polar orthorhombic (Pca21) Hf₀.₅Zr₀.₅O₂ with Gd on 6.25% of the cation sites and compensating vacancies on 1.56% of the O sites, (111) film, -2% biaxial strain, Hf₁₅Zr₁₅Gd₂O₆₃ SQS cell, homogeneous polarization switching via the tetragonal phase / HSE06 on r2SCAN+rVV10 geometries (remark: not checked against measurements) / ΔEsw (switching barrier) 42.7 meV per formula unit